r2SCAN+rVV10 run on tetragonal C8H24MnN2Se10Sn4 in #82 finished: V_zz(Mn) = 3.72 ×10²¹ V/m², asymmetry parameter of the electric field gradient at Mn = 0.00, Mn quadrupolar coupling constant C_Q (absolute value) = 29.7 MHz, maximum manganese nuclear quadrupole resonance (NQR) frequency = 8.90 MHz, V_zz(Sn) = -7.24 ×10²¹ V/m², asymmetry parameter of the electric field gradient at Sn = 0.31
r²SCAN run on tetragonal TaNb4Cu4Si4 in #87 finished: V_zz(Si) = 0.73 ×10²¹ V/m², asymmetry parameter of the electric field gradient at Si = 0.58
r²SCAN run on tetragonal YRuIrP2 in #119 finished: V_zz(P) = 3.75 ×10²¹ V/m², asymmetry parameter of the electric field gradient at P = 0.58
r2SCAN+U run on orthorhombic Sr2YCu2NiO7 in #46 finished: V_zz(Sr) = -3.59 ×10²¹ V/m², asymmetry parameter of the electric field gradient at Sr = 0.48, Sr quadrupolar coupling constant C_Q (absolute value) = 26.4 MHz, maximum strontium nuclear quadrupole resonance (NQR) frequency = 4.32 MHz, V_zz(Y) = -2.89 ×10²¹ V/m², asymmetry parameter of the electric field gradient at Y = 0.03